We ran r2SCAN on r2SCAN+rVV10 geometries on a surface Si atom (bonded to 2 Si and 4 Ti, and to B of the adsorbate; level with the adsorbate-free surface's top heavy atom) beside intact adsorbed BH3 on clean C54-TiSi2(001) (coverage = 0.64/nm2) (remark: the thin slab distorts; the surface is metastable, as it has a lower form; a bond of the surface opens) and found that its ground-state partial charge on Si from Bader analysis is -0.05 e and its Bader charge of Si with the core hole (hole charge included) is -1.15 e.

We ran LAK on r2SCAN geometries on an O atom (bonded to 2 In and 1 Ga; 3.06 Å from the defect) at an O vacancy with one H 3.7 Å away (charge -1; as H on metal; the missing O was bonded to 1 In and 2 Ga; the metals nearest to the vacant site are In at 1.5 Å, In at 2.0 Å, In at 2.4 Å, In at 3.3 Å and Ga at 3.3 Å) in a-In-Ga-O (cation ratio In:Ga = 1:1) (remark: such values missed their lab check; a learned potential made the glass; it may ionize in a larger cell; metals trap two of the electrons, and in HSE06 such forms are almost never as stable as charge +1) and found that its ¹⁷O NMR quadrupolar coupling parameter C_Q is 4.91 MHz.